Calculated properties

Formula, Case, Functional, Remark, Stable charge with the Fermi level at the VBM of monoclinic HfO2 [e], Stable charge with the Fermi level at the CBM of monoclinic HfO2 [e]
interstitial Hf near the interface of monoclinic HfO2(001) on amorphous SiO2, "1.1 Å into the amorphous SiO2 from interface 2, bonded to 5 O at charge +4, bonded to 6 O at charge -2", r2SCAN, one site in one model; shallow levels aren't counted; includes a wider rearrangement of the stack; the defect moves or rebonds away from this site, 4, 0.00